Simulation summary

wolframite-type NiMoO4, rhodium dopant on a molybdenum site, 1/8 substitution / DFT (r2SCAN) (remark: not the ground state) / unit cell dimension a: 4.540 Å / unit-cell parameter b: 5.626 Å / unit cell dimension c: 4.874 Å / avg. dopant–NN distance (6 neighbors): 1.954 Å / volumetric strain based on volume per atom: -1.075 %